formula & system & theory & remark & vacuum level shift ΔE_vac on coating, excluding band bending [eV] \\
\hline
clean rutile GeO2 (110) surface & ordered monolayer of the amine C4H11N (R-NH2 → RNH2*, R = butyl), areal density 4.2 nm⁻², 3-molecule supercell & rev-vdW-DF2 & this kind of calculation missed its lab check; sensitive to the slab's thickness; such changes were mostly too negative; not every molecule is bonded to the surface & -2.89 \\